{"compound": "Ba2Ga5Ge", "space_group": "No. 63", "method": "DFT-r2SCAN", "V/N [Å³/atom]": 25.0}